Simulation summary

Within ωB97X-D3(BJ), gaseous TiCl3(hfac) (name: trichloro(hexafluoroacetylacetonato)titanium) is found to have a minimum center–ligand bond length r(Ti–Cl) of 2.173 Å, a maximum Ti–Cl distance (central atom to ligand) of 2.186 Å, a minimum center–ligand bond length r(Ti–O) of 1.931 Å, a maximum Ti–O distance (central atom to ligand) of 2.105 Å, a smallest Cl–Ti–Cl valence angle of 99 ° and a maximum bond angle θ(Cl-Ti-Cl) of 115 °.